According to optB88-vdW//rev-vdW-DF2, the reaction BO* → B* + O* on Al/Ir-terminated IrAl(110) (remark: not checked against measurements) has a ΔE_rxn (species adsorbed separately) of 1.00 eV. According to HSE06-D3(BJ)//r2SCAN+rVV10, the reaction O-H* + Ru(PhEt)(Et-chd) → O-Ru(Et-chd)(PhEt·H)* (Ru(PhEt)(Et-chd) = (1-ethyl-1,4-cyclohexadiene)(ethylbenzene)ruthenium) on amorphous HfO2 with 6.7 OH per nm² (1.19 nm² cell) (remark: not checked against measurements; one patch of a glass that a learned potential made) has a reaction energy with the products still adsorbed and the surface annealed, referenced to the separated reactants of -0.55 eV. At the optB88-vdW//r2SCAN+rVV10 level, the reaction MoO2Br2 → MoO2Br* + Br* at a full inhibitor layer of (dimethylamino)trimethylsilane (bound by SiMe3(NMe2) → SiC5H14N* + ½ H2; 2.0 per nm²) on bare Mo(110) (1.54 nm² cell) (remark: not checked against measurements; other bonds change too; the inhibitors move aside, over an unknown barrier) shows an adsorbed-product state energy with respect to the isolated reactants of -4.49 eV. According to r2SCAN+rVV10//rev-vdW-DF2, splitting of CH2C(O)CHCC* into co-products CCCHCO* and CH2* on the (0001) face of cobalt (remark: not checked against measurements; its magnetic state may differ from rev-vdW-DF2's) has a ΔE_rxn (species adsorbed separately) of 0.61 eV. According to rev-vdW-DF2, the reaction Hf(NH3)CpCl2* → Hf(NH3)CpCl* + Cl* on Hf/N-terminated HfN(100) (remark: this method puts whole depositions too far uphill; the program warned about an electronic state) has a ΔE_rxn (species adsorbed separately) of 0.03 eV. According to r2SCAN+rVV10, the reaction [C2H3O2]* + Ru(dmbd)(CO)3 → [C2H3O2]Ru(dmbd)(CO)2* + CO (Ru(dmbd)(CO)3 = tricarbonyl(2,3-dimethylbutadiene)ruthenium) at a full inhibitor layer of acetic acid (bound by AcOH + OH* → C2H3O2* + H2O; 3.4 per nm²), less one molecule per cell, on amorphous SiO2 with 4.1 OH per nm² (1.45 nm² cell) (remark: not checked against measurements; one patch of a glass that a learned potential made; the slab has a lower form) has an adsorbed-product state energy with respect to the isolated reactants of 0.61 eV and an overall energy change of reaction from isolated reactants to isolated products of 0.79 eV. At the r2SCAN+rVV10 level, the reaction P=O + HF → P(F)-OH of one molecule with one P=O bond in amorphous phosphosilicate with a 1:8 phosphorus-to-silicon atom ratio (represented by Si32P4O74) (at one 1.46 Å bond picked as typical, with the attacked P bonded to 4 O, and the double bond's O to 1 P) (remark: this method missed its lab check on reaction energies; the glass is a bond-switching model) shows a reaction energy ΔE referenced to the isolated molecule and the bare glass, negative if favorable of -0.12 eV. According to RPBE//r2SCAN+rVV10, the etch step (*Si)SiBr3 + HBr(g) → *SiH + SiBr4(g) (HBr breaking the last Si-Si back bond; once the site has reacted with 2 HBr) on Si(100)-(2×1), with one H on each dimer atom (1.18 nm² cell) (remark: not checked against measurements; may include the relief of strain in an etched pit) has a relative energy of the separated products (separated reactants = 0) of -1.82 eV, a reaction energy from separated reactants to adsorbed products of -1.50 eV and a desorption energy E_des of the volatile product of -0.32 eV. According to optB88-vdW//rev-vdW-DF2, the reaction CH3C(O)CHCCHC* + O* → CH2C(O)CHCCHC* + OH* on Ir(111) (remark: not checked against measurements) has a ΔE_rxn (species adsorbed separately) of 0.17 eV. According to optB88-vdW//rev-vdW-DF2, the elementary step CH2NC(CH3)NC* + * → CHNC(CH3)NC* + H* on Rh(111) (remark: not checked against measurements) has a ΔE_rxn (species adsorbed separately) of -0.19 eV. According to HSE06-D3(BJ)//r2SCAN+rVV10, the reaction Ru(chd)(CO)3 → C9H7O3Ru* + H* (by C-H scission; Ru(chd)(CO)3 = tricarbonyl(1,3-cyclohexadiene)ruthenium) on model native oxide of Mo: a-MoO3, 4.1 OH nm⁻² (1.46 nm² surface unit cell) (remark: not checked against measurements; one patch of a glass that a learned potential made) has an adsorbed-product state energy with respect to the isolated reactants of -0.99 eV. According to r2SCAN on r2SCAN+rVV10 geometries, the reaction Si-O + H2O → Si-OH + H-O of one molecule with one Si-O bond in hydrogen-free a-SiOC containing 9 at.% carbon (Si42C10O64 cell) (scission of a representative 1.63 Å bond, with 3 O and 1 C around the attacked silicon and 2 Si subtending 139° at the leaving oxygen) (remark: the same calculation in r2SCAN+rVV10 missed its lab check on reaction energies; the glass is a bond-switching model; other bonds change too) has a reaction energy ΔE referenced to the isolated molecule and the bare glass, negative if favorable of 0.55 eV. At the HSE06-D3(BJ)//r2SCAN+rVV10 level, the reaction OH* + BuPO3H2 → O2P(OH)Bu* + H2O (BuPO3H2 = butylphosphonic acid) on Cu2O(100) with 5.6 bridging OH per 100 Å² (model for the native oxide on copper) (1.43 nm² surface unit cell) (remark: not checked against measurements) shows an adsorbed-product state energy with respect to the isolated reactants of -1.15 eV, an overall energy change of reaction from isolated reactants to isolated products of -1.16 eV, a ΔE, separated reactants → separated products, annealed surface of -1.34 eV and a desorption energy E_des of the gas-phase product of -0.01 eV. According to optB88-vdW//rev-vdW-DF2, the reaction H2* → 2 H* on Si-terminated C49-TiSi2(021) (axes a < c < b) (remark: not checked against measurements) has a ΔE_rxn (species adsorbed separately) of -0.72 eV. At the rev-vdW-DF2 level, the CH3NH2* → CH3* + NH2* step on ruthenium/silicon-terminated CsCl-type RuSi(110) (remark: not checked against measurements) shows a ΔE_rxn (species adsorbed separately) of 0.44 eV. At the rev-vdW-DF2 level, the splitting of CH3NH* into CH3* and NH* on the Mo3Si(110) surface with silicon as the outermost layer (remark: not checked against measurements) shows a ΔE_rxn (species adsorbed separately) of -0.18 eV. According to r2SCAN+rVV10//rev-vdW-DF2, the surface reaction SiBr2CH3_ads → CH3_ads + SiBr2_ads on tetragonal WSi2(112), Si termination (remark: not checked against measurements) has a ΔE_rxn (species adsorbed separately) of -0.34 eV. At the rev-vdW-DF2 level, the elementary step CH3NH2* + * → CH2NH2* + H* on Ru(0001) (remark: not checked against measurements) shows a ΔE_rxn (species adsorbed separately) of -0.22 eV. At the rev-vdW-DF2 level, the step c-[CH2CH2CHCHCH2CHCHCH](ad) → c-[CH2CHCHCHCH2CHCHCH](ad) + H(ad) on the Si-terminated (011) facet of PtSi (b < a < c) (remark: not checked against measurements; the surface itself rearranges) shows a ΔE_rxn (species adsorbed separately) of -0.27 eV. At the r2SCAN+rVV10 level, the reaction O-H* + O-SiH2I* → (O)2SiH2* + HI (later ligand exchange; following O-H* + SiH2I2 → O-SiH2I* + HI; the grafted Si is bonded to one O of the surface) on hydroxylated alpha-Al2O3 (0001) surface with 15.3 bridging OH groups per square nanometre (surface cell area 1.37 nm²) (remark: not checked against measurements) shows a best-site reaction energy, products separated of 0.62 eV. According to optB88-vdW//rev-vdW-DF2, splitting of SiF2CH3* into co-products CH3* and SiF2* on the (110) face of tungsten (remark: not checked against measurements) has a ΔE_rxn (species adsorbed separately) of -0.07 eV. At the optB88-vdW//rev-vdW-DF2 level, Ti(CH3CH(CH2)CH3)I3* → TiI3* + CH3CH(CH2)CH3* on the Al-terminated γ-TiAl(110) surface (remark: this method puts whole depositions too far uphill) shows a ΔE_rxn (species adsorbed separately) of 0.02 eV. According to r2SCAN+rVV10//rev-vdW-DF2, the reaction CuI* + Si(CH3)3* → Cu* + SiI(CH3)3* on Cu(111) (remark: this method puts whole depositions too far uphill) has a ΔE_rxn (species adsorbed separately) of 1.00 eV. According to r2SCAN+rVV10//rev-vdW-DF2, the reaction COOH(a) → CO2(a) + H(a) on IrSi(011), Si termination, b < a < c axis convention (remark: not checked against measurements) has a ΔE_rxn (species adsorbed separately) of -0.17 eV. According to RPBE//rev-vdW-DF2, the elementary step CH2CCCHCHC* → CHCCCHCHC* + H* at the Ni/Si-terminated (111) surface of NiSi (remark: not checked against measurements) has a ΔE_rxn (species adsorbed separately) of 0.17 eV. According to PBE0-D3(BJ) on r2SCAN+rVV10 geometries, the reaction Si-N + HBr → Si-Br + H-N of one molecule with one Si-N bond in hydrogenated amorphous silicon nitride (SiN:H) with 20% H (modelled as Si44N62H26) (at one 1.74 Å bond picked as typical, with the attacked Si bonded to 4 N, and the leaving N to 3 Si at angles of 116° and 126° to the bond) (remark: the same calculation in r2SCAN+rVV10 missed its lab check on reaction energies; the glass is a bond-switching model; the molecule splits at another bond first) has a reaction energy ΔE referenced to the isolated molecule and the bare glass, negative if favorable of 0.88 eV. At the RPBE//rev-vdW-DF2 level, the reaction Al(N(CH3)2)2(Me-amd)* → Al(N(CH3)2)2* + Me-amd* on Al-terminated RuAl(100) (Me-amd: N,N'-dimethylacetamidinate) (remark: this method puts whole depositions too far uphill) shows a ΔE_rxn (species adsorbed separately) of -0.64 eV. At the r2SCAN+rVV10//rev-vdW-DF2 level, the reaction P2* → 2 P* on Al-terminated θ-CuAl2(001) (remark: not checked against measurements; the surface itself rearranges) shows a ΔE_rxn (species adsorbed separately) of -1.43 eV. At the r2SCAN+rVV10//rev-vdW-DF2 level, the elementary step CNH2* → CNH* + H* at the Co/Si-terminated (100) surface of CoSi (remark: not checked against measurements; the slab's lower magnetic state isn't used) shows a ΔE_rxn (species adsorbed separately) of -0.18 eV. According to RPBE//rev-vdW-DF2, the elementary step AlHCl* + * → AlH* + Cl* on Ni(111) (remark: this method puts whole depositions too far uphill) has a ΔE_rxn (species adsorbed separately) of -0.04 eV. At the optB88-vdW//rev-vdW-DF2 level, the reaction cyclo[CH(SiCl2)CHCHCHCH]* → (Cp)* + SiCl2* on Si-terminated TaSi2(10-12) (remark: not checked against measurements) shows a ΔE_rxn (species adsorbed separately) of 0.45 eV. According to RPBE//rev-vdW-DF2, the surface reaction TaI5* + AlH2* ⟶ TaI4* + AlH2I* on the Al-terminated Al3Ta(110) slab (remark: this method puts whole depositions too far uphill) has a ΔE_rxn (species adsorbed separately) of -1.76 eV.